{"formula": "a-InGaZnO4 (cooling rate 3 K/ps)", "case": "O atom (bonded to 1 In and 2 Ga; 3.09 Å from the defect) at interstitial H (charge -1; as a hydroxyl; nearest metals Ga at 2.4 Å, Ga at 2.5 Å, Zn at 2.5 Å, Ga at 2.6 Å and In at 2.7 Å)", "xc": "HSE06 on r2SCAN geometries", "remark": "such values missed their lab check; a learned potential made the glass; metals trap two of the electrons, and in HSE06 such forms are almost never as stable as charge +1; includes a lasting rearrangement of the glass", "C_Q(¹⁷O) [MHz]": 5.27}